DFT results

the product complex of the gas-phase ligand exchange RuHF4 + SiH4 → RuH2F3 + SiH3F, quartet; ωB97X-V; total Hirshfeld charge on the first reactant's atoms -0.23 e; net spin population on the first reactant's atoms 2.76